Task: estimate the PBEsol result for neutral Si_Ge in cubic Si4GeC3 (P-43m) (32-atom cell, from the pure elements).
Answer: formation energy -0.40 eV

Q: What does PET-OMat-S+D3(BJ) (machine-learned potential) give for neutral P_Ga in 2H-gallium phosphide (under -1.5% of biaxial strain in the (0001) plane, 36-atom cell, P-rich)?
A: The formation energy is 1.71 eV.

Q: What does PET-OMat-S (machine-learned potential) give for a neutral C interstitial in fluorite-type Al2Cu (Fm-3m) (24-atom cell, Al-rich)?
A: The formation energy is 2.54 eV.

Task: estimate the PBE+D3 result for neutral Se_i in tetradymite-type Sb2SeTe2 (under +2% of biaxial strain in the (0001) plane, 35-atom cell, from the pure elements) (remark: doubtful: it includes the strain energy of another functional's geometry).
Answer: formation energy 2.09 eV

Q: What does r²SCAN give for neutral V_Pt in rhombohedral PtCoFe6 (R-3m) (32-atom cell, from the pure elements) (remark: doubtful: it includes the strain energy of another functional's geometry)?
A: The formation energy is 2.63 eV.

Task: estimate the PBE result for neutral V_As (site 6 of 7) in monoclinic Ga6AlAs7 (Cm) (42-atom cell, from the pure elements) (remark: doubtful: it includes the strain energy of another functional's geometry).
Answer: formation energy 2.65 eV

Q: What does SevenNet-0 (machine-learned potential) give for a neutral Al vacancy (site 2 of 3) in HfAl3 (C2/m) (32-atom cell, Al-rich)?
A: The formation energy is 1.71 eV.

Q: What does SevenNet-l3i5 (machine-learned potential) give for neutral N_i in B1 indium nitride (32-atom cell, N-rich)?
A: The formation energy is 1.67 eV.

Task: estimate the r²SCAN+rVV10 result for neutral V_S (site 1 of 4) in monoclinic W3MoS4Te4 (Pm) (24-atom cell, from the pure elements) (remark: doubtful: it includes the strain energy of another functional's geometry).
Answer: formation energy 2.41 eV

Task: estimate the MACE-MPA-0 (machine-learned potential) result for neutral V_O (next to 5 Mg and 1 Zn) in monoclinic Mg4ZnO5 (C2/m) (30-atom cell, from the pure elements).
Answer: formation energy 6.67 eV

Q: What does revPBE+D3(BJ) give for neutral Se_S in trigonal Zn3SSe2 (P3m1) (24-atom cell, from the pure elements) (remark: doubtful: it includes the strain energy of another functional's geometry)?
A: The formation energy is 0.35 eV.

Task: estimate the PBEsol result for a neutral Si vacancy in α-ThSi2-type LaSi2 (I41/amd) (30-atom cell, La-rich).
Answer: formation energy -0.59 eV